DFT results

rhombohedral KBa2O6I in R-3, No. 148, -0.8% uniaxial strain along [11-20] / r2SCAN meta-GGA / effective mass of electrons: 0.62 m0